First-principles data

Task: estimate the r2SCAN meta-GGA result for FeSi₃ in Fmmm.
Answer: net magnetic moment μ 0.00 Bohr magnetons per atom

Task: estimate the r2SCAN meta-GGA result for Y3Co13Al2 in Cmmm.
Answer: net magnetic moment μ 0.00 Bohr magnetons per atom

Q: What does DFT (PBEsol) give for ScTiCo₂Be₁₈Si₄ in I4/mcm?
A: The net magnetic moment μ is 0.00 Bohr magnetons per atom.

Q: What does r2SCAN meta-GGA give for Fe₅N in C2/m?
A: The net magnetic moment μ is 2.20 Bohr magnetons per atom.

Task: estimate the r2SCAN meta-GGA result for MgAlNbWN4 in Pbcm.
Answer: net magnetic moment μ 0.00 Bohr magnetons per atom

Task: estimate the r2SCAN+U result for HgNi₆O₇ in P3̄m1.
Answer: net magnetic moment μ 0.00 Bohr magnetons per atom

Task: estimate the r2SCAN+rVV10 result for ordered AlTe₀.₅Se₀.₅ in P6₃mc.
Answer: net magnetic moment μ 0.00 Bohr magnetons per atom

Q: What does r2SCAN+U give for Ca₄TiO₅ in C2/m?
A: The net magnetic moment μ is 0.00 Bohr magnetons per atom.

Task: estimate the r2SCAN meta-GGA result for Li₁₀Rh₂H₇ in P3m1 (remark: the magnetic order is undecided).
Answer: net magnetic moment μ 0.00 Bohr magnetons per atom

Task: estimate the r2SCAN meta-GGA result for YCr2ZrO6 in P21.
Answer: net magnetic moment μ 0.00 Bohr magnetons per atom

Task: estimate the SCAN result for LiB₂C₅N in Pnma.
Answer: net magnetic moment μ 0.00 Bohr magnetons per atom

Q: What does r2SCAN meta-GGA give for YMoO₃ in Pnma?
A: The net magnetic moment μ is 0.00 Bohr magnetons per atom.

Task: estimate the r2SCAN meta-GGA result for Na₃Os₂Sb₅ in P2₁/c.
Answer: net magnetic moment μ 0.00 Bohr magnetons per atom

Q: What does r2SCAN meta-GGA give for Ag₄RuO₅ in P1̄?
A: The net magnetic moment μ is 0.30 Bohr magnetons per atom.

Q: What does r2SCAN meta-GGA give for BaTiAs₂ in I4̄m2?
A: The net magnetic moment μ is 0.00 Bohr magnetons per atom.

Q: What does r2SCAN+U give for BaNiTiO4 in P1?
A: The net magnetic moment μ is 0.00 Bohr magnetons per atom.

Task: estimate the HSE06+D3 result for C₁₈H₁₆N₄S₂ in P2₁/c.
Answer: net magnetic moment μ 0.00 Bohr magnetons per atom

Q: What does r2SCAN+rVV10 give for half-Heusler LuPtSb?
A: The net magnetic moment μ is 0.00 Bohr magnetons per atom.

Q: What does r2SCAN meta-GGA give for Ba₂IrO₃N in Immm?
A: The net magnetic moment μ is 0.00 Bohr magnetons per atom.

Q: What does r2SCAN meta-GGA give for FeAl2Sb3 in P3m1?
A: The net magnetic moment μ is 0.00 Bohr magnetons per atom.

Task: estimate the r2SCAN meta-GGA result for Ba₄TiTa₃O₁₂ in Im3̄m.
Answer: net magnetic moment μ 0.00 Bohr magnetons per atom

Q: What does r2SCAN meta-GGA give for InZr₃N₅ in Pbam?
A: The net magnetic moment μ is 0.00 Bohr magnetons per atom.

Task: estimate the r2SCAN meta-GGA result for Ba₃B₂ in P6₃/mcm (remark: the magnetic order is undecided).
Answer: net magnetic moment μ 0.24 Bohr magnetons per atom

Q: What does r2SCAN meta-GGA give for Zn2GeN2 in P21?
A: The net magnetic moment μ is 0.00 Bohr magnetons per atom.